Simulation summary

With LDA on r²SCAN+rVV10 geometries, we obtain for a free-standing (010) film of 6 cation layers cut from antipolar orthorhombic (Pbca) Hf0.5Zr0.5O2 (indexed on a 10.0 × 5.2 × 5.1 Å cell, Hf and Zr in alternate planes, with 5 H2O taken up on each face per 51 Å² cell) (remark: the same calculation in r2SCAN+rVV10 missed its lab check) a surface energy γ (mean of both faces, relative to the crystal and free H2O at 0 K) of -0.70 J m⁻² and an E$_{ads}$ per H$_2$O on the clean slab (negative if exothermic) of -1.668 eV. Calculations on an unsupported 12-cation-layer (001) slab cleaved from ferroelectric o-HfO$_2$ (Pca21) (P along c, adsorption of 1 OH⁻ on the P+ surface and 1 H⁺ on the P− surface per 26 Å²) with r²SCAN on r²SCAN+rVV10 geometries (remark: not checked against measurements) yield a surface energy γ (mean of both faces, relative to the crystal and free H2O at 0 K) of 1.38 J m⁻², an E$_{rel}$ w.r.t. monoclinic P21/c bulk and H$_2$O(g) at 0 K of 249.5 meV per cation and a relative energy of the parent bulk polymorph, referenced to bulk monoclinic P21/c of 61.7 meV per cation. Calculations on an m-ZrO$_2$ (001) slab in vacuum (P21/c, 6 cation layers) (surface loading of 2 HCl for every 27 Å² of each face) with r²SCAN on r²SCAN+rVV10 geometries (remark: not checked against measurements) yield a surface energy γ (mean of both faces, relative to the crystal and free HCl at 0 K) of -0.14 J m⁻², an E$_{rel}$ w.r.t. monoclinic P21/c bulk and HCl(g) at 0 K of -40.0 meV per cation and an E$_{ads}$ per HCl on the clean slab (negative if exothermic) of -1.443 eV.